gaseous WOBr⁺, triplet, cation of: bromooxotungsten by ωB97M-V//ωB97X-D3(BJ) (remark: the singlet is spin-contaminated, so the true gap is probably about twice this) → electronic energy of the singlet relative to the triplet 0.28 eV
gaseous TaF(NH2)⁺, triplet, cation of: amidofluorotantalum by B2GP-PLYP-D3(BJ)//ωB97X-D3(BJ) (remark: the singlet is spin-contaminated, so the true gap is probably about twice this; a ground state's spin is unsure) → electronic energy of the singlet relative to the triplet 0.13 eV
gaseous Ti(NMe2)(OH), name: (dimethylamido)(hydroxo)titanium by B2GP-PLYP-D3(BJ)//ωB97X-D3(BJ) (remark: the singlet is spin-contaminated, so the true gap is probably about twice this) → electronic energy of the singlet relative to the triplet 0.40 eV
gaseous IrF(NH2)⁺, triplet, cation of: amidofluoroiridium by r2SCAN-D4//ωB97X-D3(BJ) (remark: the singlet is spin-contaminated, so the true gap is probably about twice this) → electronic energy of the singlet relative to the triplet 0.21 eV